Calculated properties

[r2SCAN+rVV10] Y8CTe3S3 (R-3m): modulus of the sulfur nuclear quadrupole coupling e²Qq/h = 1.18 MHz, highest pure quadrupole resonance frequency of sulfur = 0.634 MHz
[r2SCAN+U+rVV10] triclinic ordered Cs0.5Rb0.5CoBr4 (P-1): modulus of the rubidium nuclear quadrupole coupling e²Qq/h = 3.25 MHz, highest pure quadrupole resonance frequency of rubidium = 1.63 MHz, principal EFG component Vzz at the Co site = 15.6 ×10²¹ V/m², asymmetry parameter η of the Co EFG tensor = 0.13, modulus of the cobalt nuclear quadrupole coupling e²Qq/h = 158 MHz, highest pure quadrupole resonance frequency of cobalt = 33.8 MHz
[r2SCAN] rhombohedral Al4 Cu1 In1 S8 (R3m): modulus of the indium nuclear quadrupole coupling e²Qq/h = 0.797 MHz, highest pure quadrupole resonance frequency of indium = 0.133 MHz
[r2SCAN+rVV10] orthorhombic Hg1 Rb2 S4 Ti1 (Fddd): modulus of the titanium nuclear quadrupole coupling e²Qq/h = 8.33 MHz, highest pure quadrupole resonance frequency of titanium = 1.74 MHz, principal EFG component Vzz at the S site = 9.22 ×10²¹ V/m², asymmetry parameter η of the S EFG tensor = 0.22, modulus of the sulfur nuclear quadrupole coupling e²Qq/h = 15.5 MHz, highest pure quadrupole resonance frequency of sulfur = 7.80 MHz
[r2SCAN] orthorhombic Ag6 In1 Sb1 (Pmm2): modulus of the antimony nuclear quadrupole coupling e²Qq/h = 71.1 MHz, highest pure quadrupole resonance frequency of antimony = 21.3 MHz
[r2SCAN] orthorhombic Cu1 Pb1 S3 Y1 (Pnma): modulus of the copper nuclear quadrupole coupling e²Qq/h = 8.09 MHz, highest pure quadrupole resonance frequency of copper = 4.09 MHz
[r2SCAN+U+rVV10] rhombohedral I8 Mn3 V1 (R-3m): modulus of the vanadium nuclear quadrupole coupling e²Qq/h = 0.173 MHz, highest pure quadrupole resonance frequency of vanadium = 0.037 MHz
[r2SCAN] orthorhombic As1 Ca2 Pd8 (Amm2): modulus of the arsenic nuclear quadrupole coupling e²Qq/h = 54.1 MHz, highest pure quadrupole resonance frequency of arsenic = 28.9 MHz
[r2SCAN+rVV10] monoclinic Br6 Sr1 Tc1 (C2/m): modulus of the technetium nuclear quadrupole coupling e²Qq/h = 2.27 MHz, highest pure quadrupole resonance frequency of technetium = 0.352 MHz
[r2SCAN] PdAuAl (Cmcm): modulus of the aluminum nuclear quadrupole coupling e²Qq/h = 1.80 MHz, highest pure quadrupole resonance frequency of aluminum = 0.534 MHz
[r2SCAN] tetragonal Cr1 Mn1 Nb2 (P4/mmm): modulus of the chromium nuclear quadrupole coupling e²Qq/h = 4.16 MHz, highest pure quadrupole resonance frequency of chromium = 2.08 MHz, principal EFG component Vzz at the Mn site = -1.09 ×10²¹ V/m², asymmetry parameter η of the Mn EFG tensor = 0.00, modulus of the manganese nuclear quadrupole coupling e²Qq/h = 8.66 MHz, highest pure quadrupole resonance frequency of manganese = 2.60 MHz
[r2SCAN] Sr2Pt6Ge3 (P-62m): modulus of the germanium nuclear quadrupole coupling e²Qq/h = 37.0 MHz, highest pure quadrupole resonance frequency of germanium = 5.97 MHz
[r2SCAN] monoclinic Co1 Li1 Se3 Ti1 (P2_1/m): modulus of the cobalt nuclear quadrupole coupling e²Qq/h = 38.7 MHz, highest pure quadrupole resonance frequency of cobalt = 8.26 MHz, principal EFG component Vzz at the Ti site = -2.58 ×10²¹ V/m², asymmetry parameter η of the Ti EFG tensor = 0.05, modulus of the titanium nuclear quadrupole coupling e²Qq/h = 15.4 MHz, highest pure quadrupole resonance frequency of titanium = 3.30 MHz
[r2SCAN] rhombohedral In2 Sr4 Zn1 (R-3m): modulus of the indium nuclear quadrupole coupling e²Qq/h = 6.24 MHz, highest pure quadrupole resonance frequency of indium = 1.04 MHz
[r2SCAN] hexagonal ordered Ta0.5Nb1.5S3 (P6_322): modulus of the sulfur nuclear quadrupole coupling e²Qq/h = 3.38 MHz, highest pure quadrupole resonance frequency of sulfur = 1.69 MHz
[r2SCAN+U+rVV10] KUVCl6 (P-31c): modulus of the vanadium nuclear quadrupole coupling e²Qq/h = 0.318 MHz, highest pure quadrupole resonance frequency of vanadium = 0.068 MHz, principal EFG component Vzz at the Cl site = -4.90 ×10²¹ V/m², asymmetry parameter η of the Cl EFG tensor = 0.89, modulus of the chlorine nuclear quadrupole coupling e²Qq/h = 9.68 MHz, highest pure quadrupole resonance frequency of chlorine = 5.44 MHz
[r2SCAN] tetragonal Al1 Ba1 Ga1 Zn2 (I4mm): modulus of the zinc nuclear quadrupole coupling e²Qq/h = 6.28 MHz, highest pure quadrupole resonance frequency of zinc = 1.88 MHz, principal EFG component Vzz at the Ga site = 1.27 ×10²¹ V/m², asymmetry parameter η of the Ga EFG tensor = 0.00, modulus of the gallium nuclear quadrupole coupling e²Qq/h = 5.27 MHz, highest pure quadrupole resonance frequency of gallium = 2.64 MHz
[r2SCAN+rVV10] C8H7CoN3OS2 (P-1): modulus of the oxygen nuclear quadrupole coupling e²Qq/h = 16.1 MHz, highest pure quadrupole resonance frequency of oxygen = 4.70 MHz
[r2SCAN] tetragonal Co2 Ge1 Sc5 (I4/mcm): modulus of the germanium nuclear quadrupole coupling e²Qq/h = 19.4 MHz, highest pure quadrupole resonance frequency of germanium = 3.23 MHz
[r2SCAN] KNa2H3 (P-3m1): modulus of the sodium nuclear quadrupole coupling e²Qq/h = 0.734 MHz, highest pure quadrupole resonance frequency of sodium = 0.367 MHz
[r2SCAN+rVV10] BaZnCl4 (Pnna): modulus of the zinc nuclear quadrupole coupling e²Qq/h = 4.75 MHz, highest pure quadrupole resonance frequency of zinc = 1.41 MHz
[r2SCAN+rVV10] orthorhombic As2 Sb1 Sn3 (Fmm2): modulus of the arsenic nuclear quadrupole coupling e²Qq/h = 36.4 MHz, highest pure quadrupole resonance frequency of arsenic = 18.7 MHz
[r2SCAN+U] MnTiO3 (Cmcm): modulus of the titanium nuclear quadrupole coupling e²Qq/h = 9.29 MHz, highest pure quadrupole resonance frequency of titanium = 1.93 MHz
[r2SCAN] triclinic K1 Na1 O7 S2 (P-1): modulus of the sodium nuclear quadrupole coupling e²Qq/h = 2.74 MHz, highest pure quadrupole resonance frequency of sodium = 1.54 MHz